TiV2NbO8 (titanium vanadium niobium oxide) (C2/m), biaxial ε∥ = +1%, (010) plane by GGA-PBE => total magnetic moment per atom 0.25 μ_B/atom
NaCrNbS4 (P2/m) by GGA-PBE => total magnetic moment per atom 0.36 μ_B/atom